According to HSE06 hybrid DFT, oxygen on the sulfur site (O_S) in stibnite Sb2S3 (Pnma) (on the 4c site with 3 Sb neighbours at a mean 2.63 Å) (remark: this charge state isn't settled) has a nearest-neighbour O–S distance, charge state +2 of 1.67 Å, an O displacement from the ideal lattice site, charge state +2 of 1.39 Å, a nearest-neighbour O–Sb distance, charge state 0 of 2.01 Å, an O displacement from the ideal lattice site, charge state 0 of 0.61 Å, a nearest-neighbour O–Sb distance, charge state -2 of 1.98 Å and an O displacement from the ideal lattice site, charge state -2 of 0.45 Å.